DFT-r2SCAN gives a neutral Cu vacancy (V$_{\mathrm{Cu}}$) in InHfCu$_2$ (Fm$\bar{3}$m, cubic) an energy of a vacancy of the most electronegative element of 0.42 eV and a change of the net moment by a vacancy of 0.00 μB.